{"formula": "hexagonal Ti5Si3", "case": "neutral Ti interstitial, 32-atom cell", "xc": "r²SCAN", "remark": "doubtful: the result may have an error that comes from the set-up or the analysis", "largest shift of a host atom [Å]": 1.796}
{"formula": "moissanite-6H (SiC)", "case": "Ga atom occupying a Si lattice site (site 1 of 3), 16.7% Ga", "xc": "PBE", "remark": "doubtful", "net spin moment of the cell [μB]": 0.146, "largest spin moment on one atom [μB]": 0.061}
{"formula": "HfZrTiSe6", "sg": "P312, #149", "xc": "vdW-DF-cx", "calculated band gap [eV]": 0.00}
{"formula": "NaLiNb2O6", "sg": "R3, #146", "xc": "GW (G0W0@PBE)", "calculated band gap [eV]": 4.64}
{"formula": "MgZnO2", "sg": "R3m", "case": "Mn substituting for Zn, 1 in 7", "xc": "PBE", "net spin moment of the cell [μB]": 5.001, "largest spin moment on one atom [μB]": 4.315}
{"formula": "Rb2Pd3Se4(010) surface", "sg": "Fddd, #70", "case": "8.3 Å film", "xc": "r²SCAN", "work function [eV]": 4.47}
{"formula": "Al5InN6", "sg": "C2/m, #12", "xc": "PBEsol", "lattice constant a [Å]": 5.107, "lattice constant b [Å]": 8.855, "lattice constant c [Å]": 5.099, "density [g/cm³]": 5.099, "mean distance to the nearest neighbour [Å]": 2.002, "mean distance from In to its 6 nearest neighbours [Å]": 2.193}
{"formula": "CdMnTe2", "sg": "P-3m1", "case": "(10-10) surface, 14.7 Å film", "xc": "PBE", "remark": "not the ground state", "work function [eV]": 4.83}